Simulation summary

Calculations on monoclinic yttrium oxytungstate with phonons at Γ and the response to a field (r2SCAN) yield a static permittivity, as AMSET was given it of 19.9 and a polar phonon's effective energy of 69 meV.

Calculations on ilmenite sodium bismuthate(V) in R3̄, no. 148 with r2SCAN+U yield a formation energy of -1.36 eV/atom.

Calculations on tetragonal Co₉Ge₄B₂ in I4̄2m, no. 121 with r2SCAN meta-GGA yield a net magnetic moment of 0.46 μB/atom.

Calculations on the (1 5 1) orthorhombic YCu₂Sb₂ surface in Cmcm, no. 63 with r2SCAN+rVV10 yield a surface energy of 0.98 J/m2.

Calculations on the (0001) rhombohedral Ti₅C₄O surface in R3̄m, no. 166 with r2SCAN meta-GGA yield a surface energy of 1.38 J/m2.

Calculations on Mg3Fe4V6O24 in P1 with r2SCAN+U yield a volume of 12.6 Å³/atom.

Calculations on cubic Nb₃Pd in Pm3̄n, no. 223 with r2SCAN meta-GGA yield a volume of 17.3 Å³/atom.

Calculations on tetragonal Ag₂CuAsSe₄ in I4̄, no. 82 with HSE06 hybrid DFT yield a volume of 24.6 Å³/atom.

With HSE06 hybrid DFT, we obtain for orthorhombic AgMgGaTe₃ in C222₁, no. 20 a net magnetic moment of 0.00 μB/atom.

With r2SCAN with the coupling to phonons, we obtain for hexagonal Hf₄GaC₃ in P6₃/mmc, no. 194 a Sommerfeld coefficient γ in r2SCAN of 3.66 mJ/(mol K²).

Calculations on tetragonal Ag₂MnGeSe₄ in I4̄, no. 82 with r2SCAN meta-GGA yield a volume of 25.5 Å³/atom.

Calculations on cubic ZnCoFe₄O₈ in F4̄3m, no. 216 with Boltzmann equation in the hybrid HSE06 yield a share of the lattice thermal conductivity that is tunnelling between modes at 300 K by the Boltzmann equation in HSE06 of 3.10 % and a mean width of the phonons, as a share of their frequency, at 300 K by the Boltzmann equation in HSE06 of 2.19 %.